Simulation summary

[PBE+D4] Al3N2As (Imm2): density of states within about 0.2 eV of the Fermi level = 0.141 states/eV per atom
[PBE] CoPd (P3m1), +1% biaxial strain in the (11-20) plane: density of states within about 0.2 eV of the Fermi level = 1.206 states/eV per atom, spin polarisation near the Fermi level = -64.00 %, largest spin moment on one atom = 2.001 μB, energy relative to the unstrained cell = 2.151 meV/atom, mean in-plane stress, positive in tension = 2.862 GPa; vs lab value: unstrained CoPd (phase not stated): ordered moment 2 μB (for Co, neutron diffraction)
[PBE+D3] GaSbN2 (P3m1), cell parameters taken from GaAlN2: density of states within about 0.2 eV of the Fermi level = 0.299 states/eV per atom, mean Fermi velocity = 4.346 10⁵ m/s
[PBE] MnCoPdFe (P4mm): density of states within about 0.2 eV of the Fermi level = 0.912 states/eV per atom, mean Fermi velocity = 2.198 10⁵ m/s, spin polarisation near the Fermi level = -52.10 %, largest spin moment on one atom = 3.418 μB